DFT results

- IrRh2Pt (P4/mmm), (110) surface, 5.7 Å film: LDA (remark: doubtful: it includes the strain energy of another functional's geometry) surface energy γ 3.24 J m-2
- La2CoNiO5 (P-1): PBEsol calculated electronic band gap 0.00 eV